Calculated properties

PET-OMat-S (machine-learned potential) run on PbMgSnHgTe4 (space group P2/m) (remark: doubtful: the cell and its end members may not have kept one structure) finished: ΔE_mix vs. P2/m PbSn2HgTe4 and P2/m PbMg2HgTe4 = 17.53 meV/atom